Computed values

Ta4Co5Si3 (space group C2/m, no. 12) | r2SCAN | net magnetization 0.00 μ_B/atom
cesium hafnium chloride (space group Fm-3m, no. 225) | HSEsol | net magnetization 0.00 μ_B/atom
LiNi3SiB (space group P6/mmm, no. 191) | r2SCAN | net magnetization 0.00 μ_B/atom
NaPrMn2O6 (space group Pmn21, no. 31) | r2SCAN (remark: 4f moments left out) | net magnetization 0.00 μ_B/atom